DFT results

When the reaction [C5H4N]* + Ru(tmm)(CO)3 → [C5H4N]Ru(tmm)(CO)2* + CO (Ru(tmm)(CO)3 = tricarbonyl(trimethylenemethane)ruthenium) at a full inhibitor layer of pyridine (bound by pyridine → C5H4N* + H*; 3.8 per nm²) on bare C54-TiSi2(001) (1.57 nm² cell, gas at 10 Pa) is calculated with transition-state theory on optB88-vdW//r²SCAN+rVV10 (remark: not checked against measurements; from a constrained structure, not a true saddle; the final products' energy is unknown; the slab has a lower form; with estimated vibrations), the lg(r_net / s⁻¹) per site, competing pathways excluded, T = 150 °C is -43.6, the lg(r_net / s⁻¹) per site, competing pathways excluded, T = 250 °C is -35.7 and the lg(r_net / s⁻¹) per site, competing pathways excluded, T = 350 °C is -30.3. When the etch step (*O)3SiF + PF3(g) → (*O)2SiF2 + *OPF2 (PF3 breaking the Si-O back bond) on amorphous SiO2 with a surface OH density of 4.1 nm⁻² (fourfold-coordinated Si, initially 1.58 Å from F and 1.60/1.61/1.63 Å from its O neighbors, 1.63 Å bond dissociates, 1.45 nm² simulation cell) is calculated with transition-state theory on HSE06-D3(BJ)//r²SCAN+rVV10 (remark: r2SCAN+rVV10 missed its lab check on barriers; one patch of a glass that a learned potential made; one site of one small amorphous model; the reference surface relaxed to a lower form; the surface is metastable, as it has a lower form), the log10 of the forward rate per vacant site (s⁻¹) from the gas at a reactant partial pressure of 1 Torr and 25 °C is -29.6, the log10 of the forward rate per vacant site (s⁻¹) from the gas at a reactant partial pressure of 1 Torr and 250 °C is -16.7, the log10 of the forward rate per vacant site (s⁻¹) from the gas at a reactant partial pressure of 1 Torr and 600 °C is -9.6, the log10 of the rate constant in s⁻¹ for reaction from the adsorbed state at 25 °C is -25.5, the log10 of the rate constant in s⁻¹ for reaction from the adsorbed state at 250 °C is -9.9 and the log10 of the rate constant in s⁻¹ for reaction from the adsorbed state at 600 °C is -1.6. We ran RPBE//rev-vdW-DF2 on decomposition of surface-bound SiF3I to SiF2I* and F* on Ru/Si-terminated CsCl-type RuSi (110) (remark: not checked against measurements) and found that its ΔE_r (each adsorbed species calculated separately) is -0.62 eV. When a ferroelectric Pca2_1 Hf0.5Zr0.5O2(001) film sandwiched between Mo(110) electrodes under short-circuit conditions (8 cation planes thick, ordered alloy, bcc Mo strained to fit the film, abrupt single-domain model, polarization counted from cubic fluorite, with 1/2 O removed for each outermost cation at its top interface, polarized toward the top interface) is calculated with r²SCAN+rVV10 (remark: not checked against measurements), the internal electric field along the film normal (positive along the polarization) is -3.5 MV/cm. When hydroxyl-terminated anatase-phase TiO2(001) carrying 4.7 singly coordinated OH groups per nm², after 1.6 OH groups per nm² were each replaced by one Cl (1.28 nm² surface cell) is calculated with r²SCAN+rVV10, the change in the vacuum level from the unmodified surface, with potentials aligned deep in the slab is 0.47 eV. We ran PBE0-D3(BJ) on the gas-phase reaction MoMe6 + H2O → MoMe5(OH) + CH4 (remark: not checked against measurements; the barrier from the reactants' complex may be much higher) and found that its enthalpy of activation, ΔH‡, at T = 298 K for a single step, with separated reactants as the zero of enthalpy is 54.9 kJ mol⁻¹ and its activation entropy at 298 K and 1 bar for a single step, relative to separated reactants is -164 J/(mol K). We ran r²SCAN on interstitial C paired with Ti substituting for Al in copper dialuminide (CuAl2) (space group I4/mcm, tetragonal) (θ phase structure, 96-site supercell, 4.62 Å apart, sharing 1 host neighbour, C beside 4 Al) and found that its relaxation volume difference ΔΩ_rel (pair minus sum of isolated defects) is 0.1 Å3, its greatest distance moved by a host atom is 0.23 Å, its q_Bader(Ti) is 1.11 e, its d_min(Ti-Cu) is 2.66 Å, its displacement of Ti from the ideal lattice site is 0.13 Å and its q_Bader(C) is -2.62 e. When ZnO (wurtzite), Li content 16.7% and B content 16.7% of cation sites (fully relaxed, single Zn32Li8B8O48 SQS, single domain) is calculated with HSE (remark: the same calculation in r2SCAN+rVV10 missed its lab check), the piezoelectric coefficient d33 is 11.9 pm/V, the piezoelectric coefficient d31 is -5.2 pm/V, the piezoelectric coefficient d15 is -7.4 pm/V and the d33,f with in-plane substrate clamping, along c is 7.16 pm/V. We ran r²SCAN on an O atom (bonded to 3 In and 1 Ga; 3.29 Å from the defect) at interstitial H (charge -1; as H on metal; nearest metals Zn at 1.7 Å, In at 1.9 Å, Zn at 2.4 Å, In at 3.1 Å and Ga at 3.5 Å) in amorphous InGaZnO4 (remark: not checked against measurements; a learned potential made the glass; usually not the lowest form at this charge; without the cell's charged background, about 0.2 eV higher per unit of positive charge; with the core hole its sign may differ) and found that its O 1s binding energy shift in the initial-state approximation, relative to the O mean in the pristine film is 0.20 eV and its ΔE_B(O 1s, initial state) with respect to the same site in the defect-free cell is -0.17 eV. We ran scalar-relativistic PBE0 on an isolated Ni⁰–Se⁰ atom pair (collision treated classically, repulsive wall only, lowest state found, as a function of relative translational energy) (remark: not checked against measurements) and found that its cross section for momentum transfer at an energy of 100 eV is 3.58 Å², its cross section for momentum transfer at an energy of 300 eV is 2.31 Å², its cross section for momentum transfer at an energy of 1000 eV is 1.27 Å² and its cross section for momentum transfer at an energy of 3000 eV is 0.646 Å². We ran r²SCAN+rVV10 on a slab model of the monoclinic HfO2 (111) surface (P21/c, free-standing, 5 cation layers) (49 Å² surface cell with 1 O chemisorbed on each side of the slab in a peroxide configuration) (remark: not checked against measurements; the k-mesh can miss a band edge) and found that its E_vac − E_CBM(bulk) averaged over both faces is 3.03 eV. When Zn* on Rh(111) is calculated with optB88-vdW//rev-vdW-DF2 (remark: the same calculation in rev-vdW-DF2 missed its lab check), the adsorption energy E_ads (negative = bound) is -1.65 eV and the ΔE_f (reference: Zn(s)) is -0.60 eV. We ran PBEsol + Boltzmann transport on C49 HfSi2(001) with a flat, clean surface (1×1 surface unit cell) (remark: the same calculation in r2SCAN missed its lab check on pure metals) and found that its diffuse scattering fraction 1 - p (0 for specular scattering) is 0.282, its surface-scattering contribution to the resistivity–thickness product per surface, thick-film limit, averaged over current directions is 17.50 μΩ cm nm, its resistivity size-effect coefficient per surface, Δρ × t, thick-film limit, transport along [100] is 20.31 μΩ cm nm, its resistivity size-effect coefficient per surface, Δρ × t, thick-film limit, transport along [010] is 14.61 μΩ cm nm, its drift-momentum loss fraction 1 − p on electron scattering, as calculated before relaxation (specular = 0) is 0.273 and its resistivity increase due to surface scattering times film thickness, per surface, for thick films with specularity set to zero is 62.04 μΩ cm nm. When H_i-Zn_Si in diamond cubic silicon (charge 0, spin 1/2, about C1 symmetry, nucleus: Zn with 1 H at 1.75 Å and 3 Si at 2.33 to 2.39 Å, part of the defect, 2.39 Å from the atom with the most spin) is calculated with DD-PBE0 on HSE06 geometries (remark: probably depends on the cell's size), the spin density integrated over the atom's Voronoi cell is 0.090 electrons. When Al (space group Fm-3m) (in compression along [100], other stresses relaxed) is calculated with r²SCAN, the transverse strain perpendicular to the loading direction and to [010] at 0.8% compressive strain is 0.3 %, the transverse strain perpendicular to the loading direction and to [010] at 2% compressive strain is 0.7 %, the transverse strain perpendicular to the loading direction and to [010] at 4% compressive strain is 1.4 %, the transverse strain perpendicular to the loading direction and to [010] at 6% compressive strain is 2.3 %, the transverse strain perpendicular to the loading direction and to [010] at 8% compressive strain is 3.3 % and the transverse strain perpendicular to the loading direction and to [010] at 10% compressive strain is 4.3 %. When an extra Sb atom in organosilicate glass (SiCOH) with one methyl group to each Si (charge +1, Fermi level at mid-gap, mean over cells' lowest sites) is calculated with HSE06 on r²SCAN geometries (remark: not checked against measurements; the glass is a bond-switching model), the solution energy referenced to the isolated Sb atom is 0.48 eV.